| Formula | Symmetry | Case | Method | Remark | Result |
|---|---|---|---|---|---|
| AlMe2Cl adsorbed on amorphous SiO2 with 4.1 OH per nm² | - | coverage 0.69 per nm², intact | r2SCAN+rVV10 | one small patch, and a learned potential made the glass; the surface is metastable, as it has a lower form | d_min(Al_ads-O_surf) 1.93 Å; smallest H-acceptor separation among surface-donated O-H···Cl hydrogen bonds 2.20 Å; largest Δd(Al-Cl) on adsorption 0.114 Å; largest Δd(Al-C) on adsorption 0.011 Å |
| (113) twin boundary in C54 TiSi2 decorated with B interstitials | - | 1.4 at./nm² of solute, a < b < c | PBEsol + Landauer transport | the same calculation in r2SCAN missed its lab check on pure metals' clean boundaries; may not be converged | solute-induced increase in specific grain boundary resistance 0.080 fΩ m²; AR 1.74 fΩ m²; average electron reflection coefficient 51.1 %; ballistic Landauer conductance per unit area 0.2938 ×10¹⁵ S/m² |
| CO2 on fluorinated monoclinic HfO2(-111) with 18.3 F/nm² | - | associative (non-dissociative) adsorption at 0.76 nm⁻² | r2SCAN+rVV10 | the surface is metastable, as it has a lower form | d_min(O_ads-Hf_surf) 2.63 Å; largest Δd(C-O) on adsorption 0.010 Å |
| initially bare amorphous InGaZnO4, after adsorbing 1.7 HBr per nm² | - | 1.16 nm² cell | r2SCAN+rVV10 | a rebuilt layer, which a real surface needn't reach; from a provisional projection; one patch of a glass that a learned potential made | bond-averaged H-O ICOHP for added H atoms with O coordination number 1 -9.20 eV; average H–O ICOBI of added H atoms coordinated to 1 O 0.77 |
| Cl loss from TaCl5* to give TaCl4* and Cl* on the N-terminated (10-11) facet of epsilon-TaN | - | - | harmonic transition-state theory on rev-vdW-DF2 | this method missed its lab check on barriers; it probably has a faster way to split | log10 kf(200 °C) in s⁻¹ 11.3; log10 kf(300 °C) in s⁻¹ 11.4; log10 kf(400 °C) in s⁻¹ 11.4; lg(k_rev/s⁻¹) at 300 °C, site-normalised, unit coverages -4.3; log10 of the reaction probability per gas-surface collision at 300 °C 0.0 |
| cubic molybdenum | Im-3m | [100] tensile test at a constant confining pressure of 4 GPa, other stresses relaxed, stress and strain measured from the hydrostatically compressed state | r²SCAN | - | true stress at 1% tensile strain 4.10 GPa; true stress at 2.5% tensile strain 9.96 GPa; true stress at 5% tensile strain 18.6 GPa; true stress at 7.5% tensile strain 25.5 GPa; true stress at 10% tensile strain 30.5 GPa; true stress at 12.5% tensile strain 32.6 GPa |
| Cu(111) (clean surface) | - | C atom (bonded to 3 H and Sb; one of 3 alike) of intact adsorbed SbMe3, adsorbed at an areal density of 1.14/nm² | PBEsol ΔSCF on r2SCAN+rVV10 geometries | its lab check passed, but had no case like this | C 1s core-level binding energy (CLBE, Fermi-level reference, aligned to one measured peak) 284.25 eV |
| bare W(110) slab | - | reaction Mo(PhEt)2 → C16H19Mo* + H* (by C-H scission; Mo(PhEt)2 = bis(ethylbenzene)molybdenum) at a full inhibitor layer of acetylacetone (enol) (bound by Hacac → C5H7O2* + ½ H2; 2.7 per nm²), lateral cell area 1.48 nm², under 10 Pa of gas | transition-state theory on r2SCAN+rVV10 | not checked against measurements; an unconfirmed saddle; with estimated vibrations | Ea(from adsorbed state, 250 °C) in the Arrhenius rate law 1.41 eV; log10(ν / s⁻¹) of the reaction out of the adsorbed state at 250 °C 11.6; base-10 logarithm of the unimolecular rate constant from the adsorbed state in s⁻¹ at 250 °C -2.0; log10(k_−1/s⁻¹) for the reverse step at 250 °C 9.2; log10 of the probability of reaction per gas-surface collision at 250 °C -14.2 |
| O interstitial in amorphous In-Ga-O (In:Ga = 2:1) | - | at a site where it rests at charge 0 as a peroxide ion, with O bonded to Ga at 2.02 Å, Ga at 2.02 Å, In at 2.30 Å, and O bonded to In at 2.20 Å, In at 2.21 Å, Fermi level at the conduction band minimum, against ½O2 | HISS | a learned potential made the glass; not checked against measurements, and a related check on crystals missed; one site in one model | formation energy at charge 0 0.81 eV; formation energy at charge -2 -1.50 eV |
| cyclic adsorbate cyclo[C(CHC)CHCHCHCH] on a Co(0001) slab | - | - | RPBE//rev-vdW-DF2 | the same calculation in rev-vdW-DF2 missed its lab check | formation energy (reference species: CH4(g), H2(g)) 9.70 eV |
| c-C5(ads) → CCCCC(ads) on Rh(211) | - | ring-C5: a ring of bare carbon atoms | rev-vdW-DF2 | not checked against measurements; the surface itself rearranges | reaction energy with each species adsorbed separately -1.49 eV |
| Ruddlesden-Popper Ca4Ti3O10 | - | stress-free | HSE06 on r2SCAN+rVV10 geometries | not checked against measurements; the Ruddlesden-Popper cell can't hold tilts that may lower it | energy relative to 3 perovskite CaTiO3 + 1 rock-salt CaO 68.4 meV per formula unit |